First-principles data

- MgHfO3 in R-3: WC calculated lowest direct bandgap 5.014 eV
- Pb₂Sn₄S₃Se₃ in No. 164, (10-10) facet, 10.8 Å thick film: HSE06 hybrid DFT calculated lowest direct bandgap 0.740 eV
- K₂AuAgO₄ in No. 38, (010) facet, 4.3 Å thick film: DFT-LDA calculated lowest direct bandgap 1.270 eV
- Li₂CaBr₄ in No. 12, (110) facet, 16.2 Å thick film: r²SCAN+D3(BJ) calculated lowest direct bandgap 5.212 eV
- Ca₂AsH in No. 129, (100) facet, 4.4 Å thick film: GW (G₀W₀@r²SCAN) calculated lowest direct bandgap 3.902 eV
- RbMgSb in No. 129: r²SCAN+D3(BJ) calculated lowest direct bandgap 1.531 eV
- LaPbO₂Cl in No. 11, (010) facet, 8.2 Å thick film: HSE12 calculated lowest direct bandgap 4.386 eV
- Cd2ZnWO6 in P21/c: HSE12 calculated lowest direct bandgap 4.483 eV